First-principles data

With DFT-r2SCAN, we obtain for L10 TiGa (P4/mmm) (r2SCAN structure) a ballistic conductance per area (across the (001) plane) of 0.613 ×10¹⁵ S/m², a ballistic conductance per area (across the (100) plane) of 0.764 ×10¹⁵ S/m², a ballistic conductance per area (across the (110) plane) of 0.830 ×10¹⁵ S/m², a ballistic conductance per area (across the (101) plane) of 0.745 ×10¹⁵ S/m² and a ballistic conductance per area (across the (111) plane) of 0.816 ×10¹⁵ S/m².

With DFT-HSE06, we obtain for tetragonal Al4Ca (No. 139) (r2SCAN-relaxed structure) a ballistic conductance per area (across the (001) plane) of 0.243 ×10¹⁵ S/m², a ballistic conductance per area (across the (100) plane) of 0.451 ×10¹⁵ S/m², a ballistic conductance per area (across the (110) plane) of 0.452 ×10¹⁵ S/m², a ballistic conductance per area (across the (101) plane) of 0.429 ×10¹⁵ S/m² and a ballistic conductance per area (across the (111) plane) of 0.441 ×10¹⁵ S/m².

Calculations on fluorite-type cobalt disilicide (No. 225) (r2SCAN-relaxed structure) with DFT-r2SCAN yield a ballistic conductance per area (across the (001) plane) of 0.790 ×10¹⁵ S/m², a ballistic conductance per area (across the (110) plane) of 0.799 ×10¹⁵ S/m² and a ballistic conductance per area (across the (111) plane) of 0.826 ×10¹⁵ S/m².

With DFT-PBEsol, we obtain for orthorhombic NaAuGe (No. 44) (r2SCAN-optimized geometry with lattice parameters a < b < c) a ballistic conductance per area (across the (111) plane) of 0.437 ×10¹⁵ S/m².

With DFT-HSE06, we obtain for Chevrel phase CdMo6Se8 (r2SCAN-relaxed structure) a ballistic conductance per area (across the (0001) plane) of 0.129 ×10¹⁵ S/m², a ballistic conductance per area (across the (10-10) plane) of 0.127 ×10¹⁵ S/m², a ballistic conductance per area (across the (11-20) plane) of 0.126 ×10¹⁵ S/m² and a ballistic conductance per area (across the (10-11) plane) of 0.130 ×10¹⁵ S/m².

With DFT-r2SCAN, we obtain for A15 Mo3Al (r2SCAN-relaxed structure) a ballistic conductance per area (across the (001) plane) of 0.564 ×10¹⁵ S/m², a ballistic conductance per area (across the (110) plane) of 0.494 ×10¹⁵ S/m² and a ballistic conductance per area (across the (111) plane) of 0.504 ×10¹⁵ S/m².

With LAK, we obtain for alpha-Ta3Ge (r2SCAN-relaxed structure) a ballistic conductance per area (across the (001) plane) of 0.199 ×10¹⁵ S/m², a ballistic conductance per area (across the (100) plane) of 0.232 ×10¹⁵ S/m², a ballistic conductance per area (across the (110) plane) of 0.232 ×10¹⁵ S/m², a ballistic conductance per area (across the (101) plane) of 0.208 ×10¹⁵ S/m² and a ballistic conductance per area (across the (111) plane) of 0.214 ×10¹⁵ S/m².

Calculations on tetragonal HfNi2Si2 (No. 139) (r2SCAN-relaxed structure) with DFT-HSE06 yield a ballistic conductance per area (across the (001) plane) of 0.911 ×10¹⁵ S/m², a ballistic conductance per area (across the (100) plane) of 0.687 ×10¹⁵ S/m², a ballistic conductance per area (across the (110) plane) of 0.658 ×10¹⁵ S/m², a ballistic conductance per area (across the (101) plane) of 0.730 ×10¹⁵ S/m² and a ballistic conductance per area (across the (111) plane) of 0.670 ×10¹⁵ S/m².

Calculations on K (Fm-3m) (r2SCAN structure) with LAK yield a ballistic conductance per area (across the (001) plane) of 0.327 ×10¹⁵ S/m², a ballistic conductance per area (across the (110) plane) of 0.326 ×10¹⁵ S/m² and a ballistic conductance per area (across the (111) plane) of 0.326 ×10¹⁵ S/m².

With r²SCAN+SOC, we obtain for cubic Pd5Cu5B2 (No. 216) (r2SCAN-relaxed structure) a ballistic conductance per area (across the (001) plane) of 0.315 ×10¹⁵ S/m², a ballistic conductance per area (across the (110) plane) of 0.334 ×10¹⁵ S/m² and a ballistic conductance per area (across the (111) plane) of 0.336 ×10¹⁵ S/m².

With r²SCAN+SOC, we obtain for tetragonal LaCu2Ge2 (No. 139) (r2SCAN-relaxed structure) a ballistic conductance per area (across the (001) plane) of 0.504 ×10¹⁵ S/m², a ballistic conductance per area (across the (100) plane) of 0.458 ×10¹⁵ S/m², a ballistic conductance per area (across the (110) plane) of 0.438 ×10¹⁵ S/m², a ballistic conductance per area (across the (101) plane) of 0.474 ×10¹⁵ S/m² and a ballistic conductance per area (across the (111) plane) of 0.451 ×10¹⁵ S/m².

With RPBE, we obtain for NiB (Cmcm) (remark: not checked against measurements) a ballistic conductance per area (across the (111) plane) of 0.649 ×10¹⁵ S/m² and a ballistic conductance per area (mean over all planes) of 0.664 ×10¹⁵ S/m².